{"compound": "monoclinic gallium sesquioxide", "system": "Be substitutional on Ga neighboring an In substitutional on Ga (Be_{Ga}–In_{Ga}), charge +1, spin 1, on the Ga site with 4 O at a mean 1.84 Å and the Ga site with 6 O at a mean 2.00 Å, about C1 symmetry, nucleus: O with 1 Be at 1.76 Å, 1 Ga at 2.16 Å and 1 In at 2.26 Å, with the most spin", "method": "DD-PBE0 on HSE06 geometries", "Fermi contact hyperfine coupling a_iso of ¹⁷O [MHz]": -28.9, "electron–nuclear dipolar coupling constant T for ¹⁷O (A∥ = A_iso + 2T) [MHz]": -65.5, "C_Q(¹⁷O) [MHz]": -14.2, "integrated spin magnetization in the atom's Voronoi volume [electrons]": 0.923}
{"compound": "HfZrO4", "space_group": "Pc", "system": "F on O's site next to Ga on Hf's site, polar orthorhombic phase, Hf and Zr in alternate (001) planes, charge -1, spin 1/2, on the O site with 2 Hf and 1 Zr at a mean 2.11 Å, about C1 symmetry, nucleus: O with 1 Ga at 2.00 Å and 2 Zr at 2.01 to 2.12 Å, 2.0 Å from the atom with the most spin", "method": "r²SCAN on HSE06 geometries", "remark": "this charge is never the stable one; in a test radical the isotropic part was over 25% off the all-electron value", "Fermi contact hyperfine coupling a_iso of ¹⁷O [MHz]": -49.6, "electron–nuclear dipolar coupling constant T for ¹⁷O (A∥ = A_iso + 2T) [MHz]": -5.79}